DFT results

[transition-state theory on r2SCAN+rVV10] amorphous GeSe network, reaction Ge-Se + NH3 → Ge-NH2 + H-Se of one molecule with one Ge-Se bond, at one 2.43 Å bond picked for a low transition state, with the attacked Ge bonded to 2 Se and 2 Ge, and the leaving Se to 2 Ge at an angle of 94° to the bond (remark: not checked against measurements; a learned potential made the glass; the highest of 2 saddles; no tunnelling or back reaction): log10 of the prefactor in s⁻¹ (including the zero-point term, 25 °C) = 14.8, log10 of the rate constant in s⁻¹ (once the molecule is beside the bond, 400 °C) = 3.1, log10 of the rate per bond in s⁻¹ (in equilibrium with the gas at 1 bar, 400 °C) = -2.3, log10 of the prefactor in s⁻¹ (including the zero-point term, 400 °C) = 13.5, log10 of the rate constant in s⁻¹ (once the molecule is beside the bond, 900 °C) = 7.2, log10 of the rate per bond in s⁻¹ (in equilibrium with the gas at 1 bar, 900 °C) = 1.2